{"compound": "silicon-I", "system": "S-Pt pair (S_Si–Pt_Si), total magnetic moment 1 μB for q = +1 and 2 μB for q = 0", "method": "r2SCAN + one-dimensional multiphonon theory with HSE06 coupling", "remark": "the spin is unsure; from an extrapolated curve; other routes probably dominate; such values missed their lab check badly, and real capture can be far faster", "electron capture cross-section σn at 300 K via direct multiphonon emission, defect charge q = +1 before capture [cm²]": 3.2e-15}
{"compound": "reaction Al(Me-amd)Cl* → AlCl* + Me-amd* on Al-terminated NiAl(100)", "system": "Me-amd: N,N'-dimethylacetamidinate", "method": "r2SCAN+rVV10//rev-vdW-DF2", "remark": "this method puts whole depositions too far uphill", "reaction energy relative to isolated adsorbed species, without coadsorbate interactions [eV]": 0.01}
{"compound": "a-In-Zn-O (cation ratio In:Zn = 1:2)", "system": "Zn atom (neighbours O at 1.95, 1.96, 1.98 and 1.99 Å; nearest metal Zn at 2.81 Å; 2.31 Å from the defect) at interstitial H (charge +1; as a hydroxyl; nearest metals Zn at 2.3 Å, Zn at 2.4 Å, Zn at 2.6 Å, Zn at 2.6 Å and Zn at 2.6 Å)", "method": "HSE06 on r2SCAN geometries", "remark": "such values missed their lab check; a learned potential made the glass", "zinc-67 quadrupolar coupling C_Q [MHz]": 28.7, "ηQ": 0.12}
{"compound": "Er-doped tetragonal (P42/nmc) Hf0.5Zr0.5O2 with Er on 6.25% of cation sites and compensating vacancies on 1.56% of O sites", "system": "film constrained in plane to the (111) net of the polar phase, biaxially strained by 0%, own lowest-energy orientation, alloy modeled by one Hf15Zr15Er2O63 SQS", "method": "HSE06 on r2SCAN+rVV10 geometries", "remark": "not checked against measurements; 4f levels left out", "ΔE_HOMO relative to the polar Pca2_1 film, aligned at the anions [eV]": -0.11, "lowest unoccupied level relative to that of the polar Pca21 film, aligned at the anions [eV]": 0.79}
{"compound": "reactant complex of the gas-phase protolysis Rh(C2H4)2Cp + HBr → Rh(C2H4)2Br + CpH", "system": "spin singlet", "method": "ωB97M-V//ωB97X-D3(BJ)", "remark": "not checked against measurements", "ΔH(298 K) relative to separated reactants [kJ mol⁻¹]": -29.3}
{"compound": "ordered Hf0.5Zr0.5O2", "space_group": "Pc, monoclinic", "system": "vacancy-Mg pair (V_O–Mg_Hf), polar orthorhombic phase, Hf and Zr in alternate (001) planes, charge +1, spin 1/2, on the O site with 2 Hf and 1 Zr at a mean 2.11 Å, about C1 symmetry, nucleus: Mg with 6 O at 2.06 to 2.31 Å, part of the defect, 2.21 Å from the atom with the most spin", "method": "DD-PBE0 on HSE06 geometries", "remark": "this charge is never the stable one", "magnesium-25 quadrupole coupling constant eQV_zz/h [MHz]": -9.32, "Voronoi spin population of the atom [electrons]": -0.003}
{"compound": "TiN", "space_group": "Fm-3m", "system": "K migration by the vacancy mechanism, on Ti's site, paired with a vacancy of Ti", "method": "optB86b-vdW on r2SCAN geometries", "remark": "the same calculation in r2SCAN missed its lab check", "extrinsic diffusion activation energy (fixed vacancy concentration) [eV]": 3.60}
{"compound": "tetragonal (P42/nmc) HfO2 with Ti on 12.5% of the cation sites", "system": "clamped to the polar phase's (111) plane at 0% biaxial strain, in its own lowest orientation, one quasi-random Hf28Ti4O64 cell", "method": "r2SCAN meta-GGA", "remark": "not checked against measurements; the tetragonal cell is distorted, and is tetragonal only on average", "calculated energy gap (counting any defect levels) [eV]": 3.7}